Crystal, Symmetry, Theory, Result
ThPtPb intermetallic, F-43m, HSE06, calculated smallest direct gap 0.51 eV
mercury indium aluminum telluride HgInAlTe4, I-4, HSE06, calculated smallest direct gap 1.50 eV
cesium chromium triiodide, C2/c, HSE06, calculated smallest direct gap 2.30 eV
C5H4O3N4, P1, HSE06+D3, calculated smallest direct gap 4.08 eV; crystallographic density Dx 1.82 g/cc; energy relative to the most stable decomposition products 72 meV/atom
calcium magnesium phosphide Ca5MgP4, P2_1/m, r2SCAN+rVV10, calculated smallest direct gap 1.52 eV
Ag2 Ba1 Se4 Si1, I-42m, HSE06, calculated smallest direct gap 1.84 eV
technetium zinc gallium silicide Tc5ZnGa3Si6, P-1, r2SCAN, calculated smallest direct gap 0.74 eV
CaYAlO4, I4mm, HSE06, calculated smallest direct gap 5.75 eV
magnesium copper antimonide MgCuSb, F-43m, HSE06, calculated smallest direct gap 1.70 eV
Ba1 Cu1 Sb1 Te3, Pmn2_1, HSE06, calculated smallest direct gap 1.07 eV
Ca3AsN, P63/mmc, HSE06, calculated smallest direct gap 1.19 eV
S8 Si3 Ti1, P-4, HSE06, calculated smallest direct gap 2.84 eV